Computed values

compound	space group	theory	mean electron effective mass [electron masses]
trigonal Ba3 O9 Sn2 Zr1	P-3m1, trigonal	DFT (PBEsol)	0.32